Computed values

Zr4TiN5 (R-3m) | r²SCAN+rVV10 (remark: doubtful: it includes the strain energy of another functional's geometry) | formation energy: -2.04 eV/atom
C$_2$H$_3$P (Cmc2$_1$) | rVV10 | calculated smallest direct gap: 3.107 eV
MnNb$_8$ (I4/mmm) | PET-OMat-S (machine-learned potential) | elastic constant C44: 8.56 GPa | Poisson's ratio (Hill average): 0.442 | longitudinal speed of sound in a polycrystal: 4.948 km/s | transverse speed of sound in a polycrystal: 1.598 km/s | elastic Debye temperature: 208.6 K
Sb$_2$Ga$_3$As$_5$ (Imm2) | evGW0@r²SCAN (remark: doubtful: differences from other cells or methods may come from unequal k-meshes, smearings or other settings) | calculated smallest direct gap: 1.669 eV